DFT results

With DD-r2SCAN, we obtain for an Au-on-Si substitution (Au_Si) in β-silicon nitride (in its lowest form at each charge) (remark: not checked against measurements) a lowest principal value of the elastic dipole (positive if it expands the crystal) (charge -3, Fermi level at the valence band top) of 13.7 eV, a middle principal value of the elastic dipole (positive if it expands the crystal) (charge -3, Fermi level at the valence band top) of 27.7 eV and a highest principal value of the elastic dipole (positive if it expands the crystal) (charge -3, Fermi level at the valence band top) of 31.8 eV.

With r2SCAN, we obtain for an Y-on-Co substitution (Y_Co) in B20 cobalt monosilicide (P2_13, no. 198) (remark: not checked against measurements) a lowest principal value of the elastic dipole (positive if it expands the crystal) of 30.6 eV, a middle principal value of the elastic dipole (positive if it expands the crystal) of 30.6 eV and a highest principal value of the elastic dipole (positive if it expands the crystal) of 34.5 eV.

Calculations on a Cu-on-Ti substitution (Cu_Ti) in anatase titania (I4_1/amd, no. 141) (in its lowest form at each charge) with DD-r2SCAN (remark: the supercell may bias an open shell's anisotropy; not checked against measurements) yield a lowest principal value of the elastic dipole (positive if it expands the crystal) (charge -2, Fermi level at the valence band top) of 2.0 eV, a middle principal value of the elastic dipole (positive if it expands the crystal) (charge -2, Fermi level at the valence band top) of 5.7 eV and a highest principal value of the elastic dipole (positive if it expands the crystal) (charge -2, Fermi level at the valence band top) of 6.6 eV.

Calculations on the As–vacancy complex (As_N–V_N) in wurtzite gallium(III) nitride (in the lowest form on its migration path) with r2SCAN (remark: a rival form or path lies close; not checked against measurements) yield a lowest principal value of the elastic dipole (positive if it expands the crystal) (charge +1, Fermi level at the valence band top) of 15.4 eV, a middle principal value of the elastic dipole (positive if it expands the crystal) (charge +1, Fermi level at the valence band top) of 21.0 eV and a highest principal value of the elastic dipole (positive if it expands the crystal) (charge +1, Fermi level at the valence band top) of 22.2 eV.

With DD-r2SCAN, we obtain for F on O's site next to a vacancy of O in HfSiO4 (I41/amd) (in its lowest form at each charge) (remark: not checked against measurements) a lowest principal value of the elastic dipole (positive if it expands the crystal) (charge +3, Fermi level at the valence band top) of 1.8 eV, a middle principal value of the elastic dipole (positive if it expands the crystal) (charge +3, Fermi level at the valence band top) of 4.4 eV and a highest principal value of the elastic dipole (positive if it expands the crystal) (charge +3, Fermi level at the valence band top) of 16.4 eV.

With HSE06, we obtain for a Zn-on-Si substitution (Zn_Si) in 3C-silicon carbide (F-43m, no. 216) (in its lowest form at each charge) (remark: not checked against measurements) a lowest principal value of the elastic dipole (positive if it expands the crystal) (charge -1, Fermi level at the valence band top) of 3.7 eV, a middle principal value of the elastic dipole (positive if it expands the crystal) (charge -1, Fermi level at the valence band top) of 10.3 eV and a highest principal value of the elastic dipole (positive if it expands the crystal) (charge -1, Fermi level at the valence band top) of 10.3 eV.

With PBEsol, we obtain for the Cr interstitial (Cr_i) in wurtzite aluminum nitride (P6_3mc, no. 186) (in the lowest form on its migration path) (remark: the supercell may bias an open shell's anisotropy; not checked against measurements) a lowest principal value of the elastic dipole (positive if it expands the crystal) (charge 0) of 2.6 eV, a middle principal value of the elastic dipole (positive if it expands the crystal) (charge 0) of 13.3 eV and a highest principal value of the elastic dipole (positive if it expands the crystal) (charge 0) of 13.3 eV.

Calculations on the Te–F complex (Te_Si–F_i) in diamond cubic silicon (in its lowest form at each charge) with r2SCAN (remark: unreliable, as a carrier is only weakly bound) yield a lowest principal value of the elastic dipole (positive if it expands the crystal) (charge 0) of 9.7 eV, a middle principal value of the elastic dipole (positive if it expands the crystal) (charge 0) of 13.6 eV and a highest principal value of the elastic dipole (positive if it expands the crystal) (charge 0) of 13.6 eV.

Calculations on a Ta-on-Co substitution (Ta_Co) in fluorite-type cobalt disilicide with RPBE (remark: not checked against measurements) yield a lowest principal value of the elastic dipole (positive if it expands the crystal) of 4.1 eV, a middle principal value of the elastic dipole (positive if it expands the crystal) of 19.5 eV and a highest principal value of the elastic dipole (positive if it expands the crystal) of 19.5 eV.

Calculations on the S interstitial (S_i) in α-quartz silicon dioxide (in the lowest form on its migration path) with HSE06 (remark: a rival form or path lies close; not checked against measurements) yield a lowest principal value of the elastic dipole (positive if it expands the crystal) (charge 0) of 1.7 eV, a middle principal value of the elastic dipole (positive if it expands the crystal) (charge 0) of 4.1 eV and a highest principal value of the elastic dipole (positive if it expands the crystal) (charge 0) of 19.2 eV.

Calculations on the Co interstitial (Co_i) in bixbyite indium sesquioxide (in the lowest form on its migration path) with HSE06 (remark: a rival form or path lies close; the supercell may bias an open shell's anisotropy; not checked against measurements) yield a lowest principal value of the elastic dipole (positive if it expands the crystal) (charge +2, Fermi level at the valence band top) of 6.9 eV, a middle principal value of the elastic dipole (positive if it expands the crystal) (charge +2, Fermi level at the valence band top) of 6.9 eV and a highest principal value of the elastic dipole (positive if it expands the crystal) (charge +2, Fermi level at the valence band top) of 10.8 eV.

Calculations on a substitutional Cr dopant (Cr_Ge) in diamond-cubic germanium (Fd-3m, no. 227) (in its lowest form at each charge) with HSE06 yield a lowest principal value of the elastic dipole (positive if it expands the crystal) (charge -1, Fermi level at the valence band top) of -1.4 eV, a middle principal value of the elastic dipole (positive if it expands the crystal) (charge -1, Fermi level at the valence band top) of -0.5 eV and a highest principal value of the elastic dipole (positive if it expands the crystal) (charge -1, Fermi level at the valence band top) of 7.8 eV.

With PBEsol, we obtain for the Cu interstitial (Cu_i) in wurtzite zinc(II) oxide (in the lowest form on its migration path) (remark: a rival form or path lies close; not checked against measurements) a lowest principal value of the elastic dipole (positive if it expands the crystal) (charge +1, Fermi level at the valence band top) of 12.9 eV, a middle principal value of the elastic dipole (positive if it expands the crystal) (charge +1, Fermi level at the valence band top) of 13.9 eV and a highest principal value of the elastic dipole (positive if it expands the crystal) (charge +1, Fermi level at the valence band top) of 17.3 eV.

Calculations on the B interstitial (B_i) in rhombohedral perovskite lanthanum aluminum oxide (in the lowest form on its migration path) with PBEsol (remark: rough, as the host's stress is far from linear; a rival form or path lies close; depends on the cell's size; not checked against measurements) yield a lowest principal value of the elastic dipole (positive if it expands the crystal) (charge +3, Fermi level at the valence band top) of 5.4 eV, a middle principal value of the elastic dipole (positive if it expands the crystal) (charge +3, Fermi level at the valence band top) of 13.6 eV and a highest principal value of the elastic dipole (positive if it expands the crystal) (charge +3, Fermi level at the valence band top) of 37.1 eV.

With r2SCAN, we obtain for the F interstitial (F_i) in rocksalt magnesia (in the lowest form on its migration path) (remark: not checked against measurements) a lowest principal value of the elastic dipole (positive if it expands the crystal) (charge +1, Fermi level at the valence band top) of 11.4 eV, a middle principal value of the elastic dipole (positive if it expands the crystal) (charge +1, Fermi level at the valence band top) of 14.5 eV and a highest principal value of the elastic dipole (positive if it expands the crystal) (charge +1, Fermi level at the valence band top) of 21.9 eV.

Calculations on Au on Ga's site in beta-Ga2O3 (C2/m) (in its lowest form at each charge) with r2SCAN (remark: not checked against measurements) yield a lowest principal value of the elastic dipole (positive if it expands the crystal) (charge 0) of 5.8 eV, a middle principal value of the elastic dipole (positive if it expands the crystal) (charge 0) of 7.6 eV and a highest principal value of the elastic dipole (positive if it expands the crystal) (charge 0) of 18.3 eV.

With r2SCAN, we obtain for a Mg-on-Ta substitution (Mg_Ta) in WC-type tantalum mononitride (remark: not checked against measurements) a lowest principal value of the elastic dipole (positive if it expands the crystal) of -7.5 eV, a middle principal value of the elastic dipole (positive if it expands the crystal) of 2.0 eV and a highest principal value of the elastic dipole (positive if it expands the crystal) of 2.0 eV.

Calculations on an O vacancy (V_O) in tetragonal rutile stannic oxide (in its lowest form at each charge) with r2SCAN (remark: not checked against measurements) yield a lowest principal value of the elastic dipole (positive if it expands the crystal) (charge 0) of -2.1 eV, a middle principal value of the elastic dipole (positive if it expands the crystal) (charge 0) of 1.6 eV and a highest principal value of the elastic dipole (positive if it expands the crystal) (charge 0) of 4.9 eV.

With PBEsol, we obtain for interstitial Ti in monoclinic HfO2 (P21/c) (in the lowest form on its migration path) (remark: not checked against measurements) a lowest principal value of the elastic dipole (positive if it expands the crystal) (charge +2, Fermi level at the valence band top) of -3.2 eV, a middle principal value of the elastic dipole (positive if it expands the crystal) (charge +2, Fermi level at the valence band top) of 8.5 eV and a highest principal value of the elastic dipole (positive if it expands the crystal) (charge +2, Fermi level at the valence band top) of 20.1 eV.

With DD-r2SCAN, we obtain for the F–F complex (F_O–F_i) in IGZO (P2/m, no. 10) (with its cations ordered, in its lowest form at each charge) (remark: the supercell may bias an open shell's anisotropy; not checked against measurements) a lowest principal value of the elastic dipole (positive if it expands the crystal) (charge +2, Fermi level at the valence band top) of 16.6 eV, a middle principal value of the elastic dipole (positive if it expands the crystal) (charge +2, Fermi level at the valence band top) of 19.0 eV and a highest principal value of the elastic dipole (positive if it expands the crystal) (charge +2, Fermi level at the valence band top) of 20.3 eV.

With DD-r2SCAN, we obtain for the O–H complex (O_P–H_i) in ZB indium(III) phosphide (in its lowest form at each charge) a lowest principal value of the elastic dipole (positive if it expands the crystal) (charge +2, Fermi level at the valence band top) of 2.0 eV, a middle principal value of the elastic dipole (positive if it expands the crystal) (charge +2, Fermi level at the valence band top) of 5.9 eV and a highest principal value of the elastic dipole (positive if it expands the crystal) (charge +2, Fermi level at the valence band top) of 7.4 eV.

With HSE06, we obtain for the N–H complex (N_O–H_i) in cubic yttrium(III) oxide (Ia-3, no. 206) (in its lowest form at each charge) (remark: not checked against measurements) a lowest principal value of the elastic dipole (positive if it expands the crystal) (charge 0) of 0.6 eV, a middle principal value of the elastic dipole (positive if it expands the crystal) (charge 0) of 3.1 eV and a highest principal value of the elastic dipole (positive if it expands the crystal) (charge 0) of 6.4 eV.

With HSE06, we obtain for an As-vacancy complex (As_C–V_C) in diamond (carbon) (in its lowest form at each charge) a lowest principal value of the elastic dipole (positive if it expands the crystal) (charge -1, Fermi level at the valence band top) of -20.1 eV, a middle principal value of the elastic dipole (positive if it expands the crystal) (charge -1, Fermi level at the valence band top) of 31.8 eV and a highest principal value of the elastic dipole (positive if it expands the crystal) (charge -1, Fermi level at the valence band top) of 31.8 eV.

Calculations on interstitial Cu in α-Al2O3 (R-3c) (in the lowest form on its migration path) with HSE06 (remark: the supercell may bias an open shell's anisotropy; not checked against measurements) yield a lowest principal value of the elastic dipole (positive if it expands the crystal) (charge +2, Fermi level at the valence band top) of 6.4 eV, a middle principal value of the elastic dipole (positive if it expands the crystal) (charge +2, Fermi level at the valence band top) of 10.3 eV and a highest principal value of the elastic dipole (positive if it expands the crystal) (charge +2, Fermi level at the valence band top) of 38.9 eV.